Computed values

At the DFT-LDA level, cubic KAgF3 in Pm-3m, no. 221 (remark: doubtful: it includes the strain energy of another functional's geometry) shows a formation enthalpy of -2.02 eV/atom.